crystal; symmetry; expt.; method; ΔEf [eV/atom]
Rb4SiS4; P4_2/nmc; -; r2SCAN+rVV10; -1.4
InYS3; Ama2; -; r2SCAN+rVV10; -1.5
C12H6O4S4; P2_1/c; -; r2SCAN+rVV10; -0.1
Zn6Cr; Fm-3m; -; DFT (r2SCAN); 0.0
Li2YIn; Fm-3m; -; DFT (r2SCAN); -0.4
Pu2O3; Ia-3; Pu2O3 (beta, P-3m1): formation enthalpy = -1715.4 kJ/mol, or -3.5558 eV/atom; r2SCAN+U; -3.5
MnKRb2F6; I4/m; -; r2SCAN+U; -3.0
GaCo2V2Sb; I-42d; -; DFT (r2SCAN); -0.2
Ga2ZnRh4Ni; P4/mmm; -; DFT (r2SCAN); -0.5
PbNaAs; P6_3mc; -; r2SCAN+rVV10; -0.4
RuCoY2Si2; P-4m2; -; DFT (r2SCAN); -0.8
HfSe3O9; Cc; -; DFT (r2SCAN); -1.4
TiK2Cs2O4; I-42m; -; r2SCAN+rVV10; -2.2
ScLaSrO4; I4mm; -; DFT (r2SCAN); -3.5
Hf4MgSe8; C2/m; -; DFT (r2SCAN); -1.5
C26H34N4O6S2; P-1; -; r2SCAN+rVV10; -0.3